Computed values

We ran r2SCAN+rVV10 on a Cl atom (bonded to 3 W of the surface) of the adsorbed product of the step TiCl4 → TiCl3* + Cl* on W(110) (clean surface) (adsorption density 0.88 nm⁻²) (remark: the product may have lower forms) and found that its distance from Cl to the nearest surface W atom is 2.50 angstrom, its maximum bond length r$_{max}$(Cl–W_surf) is 2.57 angstrom and its Δz above the uppermost heavy atom of the adsorbate-free surface is 1.9 angstrom.